First-principles data

At the ωB97X-D3(BJ) level, the product complex of the gas-phase silylation Cu(dmap)2 + Si2H6 → Cu(SiH3)(dmap) + SiH3OCH(CH2N(CH3)2)(CH3) (doublet; dmap: 1-dimethylamino-2-propoxide) shows an entropy with respect to the infinitely separated reactants (298 K, 1 bar) of -166.1 J/(mol K), a q_Hirshfeld (first reactant fragment) of 0.20 e and a fragment spin population of reactant 1 of 0.84.
At the r2SCAN on r2SCAN+rVV10 geometries level, a C atom (in a molecule with no bond to the surface; bonded to 4 C) of intact adsorbed dicobalt hexacarbonyl tert-butylacetylene on hydroxylated α-Al2O3(0001) surface with 15.3 bridging OH groups per nm² (surface coverage 0.73 nm⁻²) shows a ground-state Bader charge of C of 0.13 e, a Bader charge on C in the core-hole state, including the charge of the hole of -0.99 e and a change in adsorbate Bader electron population from the ground state to the core-hole state (overestimates electron transfer) of 0.05.
At the HSE06 on r2SCAN geometries level, Ce-doped In2O3 (Ia-3, 6.25% of In sites substituted, 1.9×10²¹ cm⁻³) (neutral dopants periodically arranged on sites of symmetry 2 with 6-fold oxygen coordination, undoped lattice constants from r2SCAN, SOC omitted) (remark: this method missed its lab check; another form is close in energy, and other methods may prefer it; dopant states pin the Fermi level, so the carrier count is an estimate) shows a Fermi energy E_F above the valence-band maximum (VBM) of 3.484 eV and an energy upshift ΔE of the fundamental absorption edge of 0.897 eV.
At the LAK on r2SCAN geometries level, a Ga atom (neighbours O at 1.79, 1.82 and 1.85 Å; H at 1.84 Å; nearest metal Ga at 3.29 Å; 1.83 Å from the defect) at an O vacancy holding one H (charge 0; as H on metal; the missing O was bonded to 2 Ga and 1 Zn; nearest metals Ga at 1.8 Å, Ga at 1.8 Å, In at 3.0 Å, Zn at 3.1 Å and Zn at 4.0 Å) in low-density non-crystalline InGaZnO4 (mass density 5.24 g/cm³) (remark: a learned potential made the glass; this form is never the stable one in HSE06) shows a site-projected s spin magnetisation (PAW sphere) of 0.000 electrons, a p-electron spin moment of the atom within its PAW sphere of 0.006 electrons and a n_d↑ − n_d↓ in the atom's PAW sphere of 0.000 electrons.
According to rev-vdW-DF2, SiI3N(C(CH3)(NCH3))(CH3)* → Me-amd* + SiI3* over NiSi(010), Ni/Si termination, axes b < a < c (Me-amd: N,N'-dimethylacetamidinate) (remark: not checked against measurements; a lower, chelated state may have been missed; an adsorbate has partly split) has a reaction energy at infinite separation of the adsorbed species of -1.76 eV.
According to r2SCAN+rVV10, the etch step *IrO2 + *O → IrO3(g) (the Ir is an adatom, and takes O from the terrace) on Ir(111) bearing 8.8 terrace O per nm² (1.02 nm² slab cell) (remark: its electronic state is in doubt; the open-shell product is less sure) has a zero-point contribution to ΔE_rxn to the separated products of -0.07 eV.
At the DD-r2SCAN level, Nb on Hf's site next to interstitial H in monoclinic HfO2 [P21/c] (net spin 0 μB at charge +2 and 1 μB at charge +1, in a metastable form at charge +1) (remark: the pair isn't bound at some charges; the host also self-traps holes; such values missed their lab check) shows an emission bandwidth at 0 K for hole capture by a center of charge +1 of 0.57 eV.
At the r2SCAN+rVV10//rev-vdW-DF2 level, the reaction Ti(CH3CH(CH3)O)4* → Ti(CH3CH(CH3)O)3* + CH3CH(CH3)O* on Si-terminated C54-TiSi2(111) precovered with 13.2 H per nm² (1.82 nm² cell) (remark: the same calculation in rev-vdW-DF2 missed its lab check on clean surfaces' barriers; the layer has a lower arrangement that the search missed; the saddle has no imaginary mode on a rigid slab; the surface itself rearranges; the search may have missed a lower arrangement of the layer; may include a further rebuilding of the surface; it binds differently on the clean surface) shows an E_TS(covered) − E_TS(clean), both relative to the gas phase of 0.21 eV.
According to r2SCAN+rVV10, the reaction 1/2 N2(g) → N(surface) on initially bare Nb(110), after adsorbing 1.1 N per nm² (0.92 nm² cell) (remark: this method missed its lab check) has a mean ΔE_rxn from zero up to this coverage of -3.19 eV.
At the r2SCAN ΔSCF on r2SCAN+rVV10 geometries level, a Cl atom (bonded to Ti; one of 2 alike) of intact adsorbed TiCl4 on bare GaAs(110) (coverage 0.74 per nm²) (remark: not checked against measurements) shows a ΔBE(Cl 2p3/2) vs. Cl bonded to Ti in TiCl4(g) of -2.76 eV, an initial-state component of the Cl 2p3/2 binding energy shift with respect to Cl bound to Ti in gaseous TiCl4 of -0.91 eV and a final-state relaxation contribution to the Cl 2p3/2 chemical shift from chlorine bonded to titanium in the free TiCl4 molecule of -1.85 eV.
At the LAK on r2SCAN geometries level, AlSb (F-43m) with Ge on 6.25% of the Sb sites (1.1×10²¹ cm⁻³) (periodic array of neutral dopants, at the undoped r2SCAN+rVV10 lattice, no spin-orbit coupling) (remark: not checked against measurements) shows an energy of the L-point electron valley measured from the conduction-band edge, without doping of 0.216 eV, a Δ(E_L − E_c) of the L conduction valley on doping of -0.016 eV, a conduction band energy at the Γ point with respect to the CBM in the pristine host of 0.705 eV and a change in Γ-valley energy upon doping, measured from the conduction band edge of -0.056 eV.
According to PBEsol ΔSCF on r2SCAN+rVV10 geometries, an N atom (bonded to 2 C and Hf, and to Cu of the surface; one of 3 alike) of intact adsorbed HfCp(NMe2)3 on bare (100)-oriented copper surface (surface coverage 0.99 nm⁻²) (remark: its lab check passed, but had no case like this) has a binding energy of the N 1s photoemission line (zero at the Fermi level, calibrated using one measured line) of 398.88 eV.
According to HSE06 on r2SCAN geometries, an In atom (bonded to 6 O; 3.24 Å from the defect) at interstitial H (charge -1; as a hydroxyl; nearest metals Zn at 2.4 Å, In at 2.5 Å, Zn at 2.6 Å, In at 2.7 Å and Zn at 2.7 Å) in amorphous ternary oxide containing indium and zinc in a mole ratio of 1 to 2 (remark: such values missed their lab check, which had only other elements; a learned potential made the glass; it may ionize in a larger cell; metals trap two of the electrons, and in HSE06 such forms are almost never as stable as charge +1) has a nuclear quadrupole interaction constant C_Q(¹¹⁵In) of -245 MHz.
At the HSE06 on r2SCAN geometries level, an O atom (neighbours Ga at 1.87 Å (which has 4 O), Ga at 2.05 Å (3 O), In at 2.23 Å (6 O), In at 2.23 Å (6 O); 3.35 Å from the defect) at an O vacancy holding one H (charge -1; as H on metal; the missing O was bonded to 2 Ga and 1 Zn; nearest metals Ga at 1.6 Å, Zn at 1.7 Å, Ga at 1.9 Å, Ga at 2.9 Å and Zn at 3.4 Å) in a-In–Ga–Zn–O with cation ratio In:Ga:Zn = 1:3:2 (remark: such values missed their lab check; a learned potential made the glass; it may ionize in a larger cell; metals trap two of the electrons, and in HSE06 such forms are almost never as stable as charge +1) shows a C_Q (e²qQ/h) of ¹⁷O of -2.09 MHz and a quadrupolar asymmetry parameter η_Q of 0.54.
According to r2SCAN+rVV10, the reaction Zr* + 4 F* + Hdmae(g) → Zr vacancy + ZrF3(dmae)(g) + HF(g) (dmae = 2-dimethylaminoethoxide) at a top Zr atom (originally bonded to 6 F; already out on the surface, 6.4 Å from its lattice site) on F-covered monoclinic ZrO2(-111), 18.0 F atoms/nm² (surface: rebuilt, cell area: 1.33 nm²) (remark: this method missed its lab check on which materials etch; the surface has many rebuilt forms, and lower ones may exist; the surface is metastable, as it has a lower form) has a ΔE_rxn per atom removed (overall reaction) of 2.24 eV.
At the rev-vdW-DF2 level, the band of the O-H stretch of hydrogen-bonded OH bonded to Si (the 2nd highest in wavenumber of 3 such; one mode per cell) at the reacting site after the step O-SiMe3* + Sn(NMe2)4 → O-Sn(NMe2)3* + SiMe3(NMe2) (earlier: SiMe3(NMe2) binds at O-H and loses NMe2 as HNMe2) on low-cristobalite SiO2(101) (single-silanol coverage: 4.9 nm⁻²) (1.6 nm² per periodic cell) (remark: the product may have lower forms) shows a mean internuclear distance r of the bonds taking part in the stretch of 1.002 Å.
According to RPBE//rev-vdW-DF2, AlCl2F adsorbed on Al-terminated Ni2Al3(10-11) (remark: the same calculation in rev-vdW-DF2 missed its lab check on binding energies) has an adsorption free energy in the harmonic approximation at 200 °C and 10 Pa of -0.62 eV, an adsorption free energy in the harmonic approximation at 300 °C and 10 Pa of -0.36 eV and an adsorption free energy in the harmonic approximation at 400 °C and 10 Pa of -0.10 eV.
According to rev-vdW-DF2, an ordered monolayer of the thiol C11H24OS (R-SH → RS* + ½ H2, R = 11-hydroxyundecyl) on bare (111)-oriented platinum surface (4.28 molecules/nm², 2 per cell) (remark: not checked against measurements) has a per-molecule reaction energy ΔE_r (from the uncoated surface and gaseous reactant, ΔE_r < 0 favorable) of -2.52 eV, a SAM formation energy per area vs the unfunctionalized surface and gas-phase precursor (favorable when negative) of -10.8 eV/nm² and a WF of the uncoated surface of 5.99 eV.
According to harmonic transition-state theory on optB88-vdW//rev-vdW-DF2, the reaction SiH2I2* → SiH2I* + I* on Si-terminated tetragonal MoSi2(112) precovered with 2.4 (CH3)3CN per nm² (1.65 nm² cell) (remark: the same calculation in rev-vdW-DF2 missed its lab check on clean surfaces' barriers) has a log10 k_fwd (s⁻¹) at 200 °C of 7.0, a log10 k_fwd (s⁻¹) at 300 °C of 7.9, a log10 k_fwd (s⁻¹) at 400 °C of 8.6 and a lg(k_rev/s⁻¹) at 300 °C, site-normalised, unit coverages of -0.7.
At the CCSD(T)//ωB97X-D3(BJ) level, electron-impact cracking of ReOF5 gas to ReOF4⁺ + F + 2e⁻ (remark: not checked against measurements; some of this molecule's thresholds have a large triples correction) shows a thermodynamic threshold energy at 0 K of 13.30 eV.
At the r2SCAN+rVV10 level, the polar Pca2₁ phase of HfO2 with 6.25 cat.% La and H on 3.12% of anion sites (fully relaxed, single Hf30La2O62H2 SQS) shows a mean q_B(La) of 2.12 e, a mean q_B(Hf) of 2.72 e, a mean q_B(O) of -1.36 e and a mean q_B(H) of -0.63 e.
At the GGA-PBEsol level, Mo at the Σ3 (111)[1-10] symmetric tilt grain boundary in bcc W (one solute atom per 0.70 nm²) (remark: only its sign in r2SCAN was checked against measurements) shows a ΔW_sep per solute atom (Rice-Wang), as-cleaved solute site, negative for embrittlement of 0.01 eV.
At the r2SCAN+rVV10//rev-vdW-DF2 level, the reaction Ru(CH2CHCHCH2)(PhEt)* → Ru(cyclo[C(CH2CH2)CHCHCHCHCH])(CH2CHCHCH2)* + H* on Ru(10-15) precovered with 5.9 NH per nm² (1.69 nm² cell, PhEt: ethylbenzene) (remark: the same calculation in rev-vdW-DF2 missed its lab check on clean surfaces' barriers; the barrier may be far too high, as the path may not begin at the reactant's lowest pose; the layer rearranges into a higher form than its reference, and a lower one may exist; the search may have missed a lower arrangement of the layer; it binds differently on the clean surface) shows an E_TS(covered) − E_TS(clean), both relative to the gas phase of 2.06 eV.
At the B3LYP-D4/C-PCM level, intermediate II of the aqueous-phase cleavage of Si–N in Si(NH2)2(OH)–NHSiH3 (silicon nitride cluster) by the F⁻ anion (6 further explicit waters, etchant at 1 mol/L, associative path; at this point: adduct) shows a Si–N(leaving group) distance of 2.092 Å, a Si-F bond length (entering group) of 1.702 Å and an angle θ between the newly formed bond and the bond to the leaving group (LG) of 180 °.